{"formula": "ruthenium", "sg": "P6_3/mmc", "case": "substitutional-interstitial Ta-C pair (Ta on the Ru site), 96-atom host supercell", "xc": "DFT-r2SCAN", "remark": "not checked against measurements; only an order of magnitude, with no vibrational entropy", "log₁₀ K_pair at 100 °C (dilute-limit equilibrium ratio of pair concentration to the product of isolated-solute concentrations, all per host atom)": 4.1, "log₁₀ K_pair at 400 °C (dilute-limit equilibrium ratio of pair concentration to the product of isolated-solute concentrations, all per host atom)": 2.6}
{"formula": "molybdenum", "sg": "Im-3m", "case": "interstitial hydrogen atom paired with a substitutional phosphorus atom on the molybdenum site, 108-atom host supercell", "xc": "DFT-r2SCAN", "remark": "not checked against measurements; may not be converged with the k-mesh; only an order of magnitude, with no vibrational entropy", "log₁₀ K_pair at 100 °C (dilute-limit equilibrium ratio of pair concentration to the product of isolated-solute concentrations, all per host atom)": 1.8, "log₁₀ K_pair at 400 °C (dilute-limit equilibrium ratio of pair concentration to the product of isolated-solute concentrations, all per host atom)": 1.6}
{"formula": "nickel monosilicide", "sg": "Pnma", "case": "substitutional-interstitial Pt-H pair (Pt on the Ni site), MnP-type structure, 96-site supercell", "xc": "RPBE on rescaled r²SCAN geometries", "remark": "not checked against measurements; only an order of magnitude, with no vibrational entropy", "log₁₀ K_pair at 100 °C (dilute-limit equilibrium ratio of pair concentration to the product of isolated-solute concentrations, all per host atom)": 0.9, "log₁₀ K_pair at 400 °C (dilute-limit equilibrium ratio of pair concentration to the product of isolated-solute concentrations, all per host atom)": 0.9}
{"formula": "aluminum", "sg": "Fm-3m", "case": "substitutional-interstitial Co-O pair (Co on the Al site), 108-atom host supercell", "xc": "PBEsol on rescaled r²SCAN geometries", "remark": "not checked against measurements; too high if the lone guest has a lower state with a moment; may not be converged with the k-mesh; only an order of magnitude, with no vibrational entropy", "log₁₀ K_pair at 100 °C (dilute-limit equilibrium ratio of pair concentration to the product of isolated-solute concentrations, all per host atom)": 1.7, "log₁₀ K_pair at 400 °C (dilute-limit equilibrium ratio of pair concentration to the product of isolated-solute concentrations, all per host atom)": 1.5}
{"formula": "Cu", "sg": "Fm-3m", "case": "Co-Mn pair (Co on Cu's site and Mn on Cu's site), 108-site supercell", "xc": "PBEsol on rescaled r²SCAN geometries", "remark": "not checked against measurements; only an order of magnitude, with no vibrational entropy", "log₁₀ K_pair at 100 °C (dilute-limit equilibrium ratio of pair concentration to the product of isolated-solute concentrations, all per host atom)": 3.6, "log₁₀ K_pair at 400 °C (dilute-limit equilibrium ratio of pair concentration to the product of isolated-solute concentrations, all per host atom)": 2.6}